Computed values

Calculations on the reaction N-H* + Ru(EtCp)2 → N-Ru(EtCp)* + EtCpH (Ru(EtCp)2 = bis(ethylcyclopentadienyl)ruthenium) at a full inhibitor layer of methanesulfonic acid (bound by MeSO3H + NH2* → CH3SO3* + NH3; 3.4 per nm²), less one molecule per cell, on a-Si3N4 surface bearing 4.3 NH2 groups and 4.3 NH groups per nm² (10 Pa gas pressure, 1.16 nm² cell) with transition-state theory on r2SCAN+rVV10 (remark: not checked against measurements; a spectator ligand has slipped on or left its metal; an unconfirmed saddle; its edge-sharing tetrahedra may be unusually reactive; one patch of a glass that a learned potential made; the slab has a lower form; with estimated vibrations) yield an Arrhenius activation energy at 250 °C, relative to the adsorbed state of 3.26 eV, a log10(ν / s⁻¹) of the reaction out of the adsorbed state at 250 °C of 12.9, a log10 of the forward rate constant from the adsorbed state (s⁻¹) at 250 °C of -18.5, a log10(k_−1/s⁻¹) for the reverse step at 250 °C of 1.4 and a log10 of the reactive uptake coefficient at 250 °C of -29.3.
With transition-state theory on HSE06-D3(BJ)//r2SCAN+rVV10, we obtain for the reaction OH* + BuPO3H2 → O2P(OH)Bu* + H2O (BuPO3H2 = butylphosphonic acid) on amorphous SiO2 film surface with an areal OH density of 4.1/nm² (10 Pa gas pressure, 1.45 nm² cell) (remark: r2SCAN+rVV10 missed its lab check on sticking probabilities; one patch of a glass that a learned potential made; the slab has a lower form) an Arrhenius activation energy at 250 °C, relative to the adsorbed state of 1.06 eV, a log10 of the forward rate constant from the adsorbed state (s⁻¹) at 250 °C of 1.9, a log10(k_−1/s⁻¹) for the reverse step at 250 °C of 4.0 and a log10 of the reactive uptake coefficient at 250 °C of -3.2.
With transition-state theory on r2SCAN+rVV10, we obtain for the reaction Ta(NtBu)(NMe2)3 → C10H26N4Ta* + H* (by C-H scission; Ta(NtBu)(NMe2)3 = (tert-butylimido)tris(dimethylamido)tantalum) at a full inhibitor layer of (dimethylamino)trimethylsilane (bound by SiMe3(NMe2) → SiC5H14N* + ½ H2; 2.0 per nm²) on bare W(110) (1.48 nm² cell, gas at 10 Pa) (remark: not checked against measurements; the inhibitors move aside, over an unknown barrier; with estimated vibrations) an Arrhenius activation energy at 250 °C, relative to the adsorbed state of 1.13 eV, a log10(ν / s⁻¹) of the reaction out of the adsorbed state at 250 °C of 9.1, a log10 of the forward rate constant from the adsorbed state (s⁻¹) at 250 °C of -1.8, a log10(k_−1/s⁻¹) for the reverse step at 250 °C of 2.0 and a log10 of the reactive uptake coefficient at 250 °C of -15.6.
Calculations on the reaction aniline → C6H6N* + H* (by C-H scission) on bare Ru(10-10) surface (10 Pa gas pressure, 0.92 nm² cell) with transition-state theory on rev-vdW-DF2//r2SCAN+rVV10 (remark: this method missed its lab check on sticking probabilities; its electronic state is in doubt; r2SCAN+rVV10's magnetism here may be an artefact) yield an Arrhenius activation energy at 250 °C, relative to the adsorbed state of 0.17 eV, a log10 of the forward rate constant from the adsorbed state (s⁻¹) at 250 °C of 11.5, a log10(k_−1/s⁻¹) for the reverse step at 250 °C of 6.5 and a log10 of the reactive uptake coefficient at 250 °C of 0.0.